Calculated properties

Within PBEsol, MnAlSi in P4/nmm is found to have an orbital magnetic moment of the most magnetic element of 0.017 μ_B, a Poisson's ratio (Hill) of 0.298, a longitudinal acoustic velocity (polycrystalline average) of 7.414 km/s, a speed of sound (shear waves, polycrystal) of 3.976 km/s and a θ_D from the mean sound velocity of 553.1 K.
SnIrZrLi in F-43m was studied in r²SCAN, where its computed E_gap equals 1.8 eV.
Al5GaInP7 in R3m was studied in revPBE0, where its computed E_gap equals 2.6 eV.
GaGe in F-43m (in the SnGe lattice) was studied in PET-OMat-S (machine-learned potential) (remark: without LO-TO splitting), where its highest optical phonon frequency at Γ equals 102 cm-1.
C10H2F4O2S in P-1 was studied in LDA (remark: doubtful: it includes the strain energy of another functional's geometry), where its enthalpy of formation equals -0.5 eV/atom.
Within PBE0, Sn3Cd2ZnO6 in P4mm is found to have a computed E_gap of 1.7 eV.
Within HISS, ordered Hf0.5Ti0.5NiGe2 in P4mm is found to have a near-Fermi-level density of states (DOS, window half-width ≈ 0.2 eV) of 0.355 states/eV per atom, a Hill-averaged shear modulus G_H of 74.88 GPa, a Young's modulus (Voigt–Reuss–Hill average) of 190.6 GPa, an elastic stiffness c11 of 223.1 GPa, an elastic stiffness c12 of 96.61 GPa and an elastic stiffness c13 of 100.5 GPa.
Within HSE06, Cs4IrS4 in C2/m (+3% uniaxial strain along [100]) (remark: not the ground state) is found to have a volume per atom of 37 Å3/atom.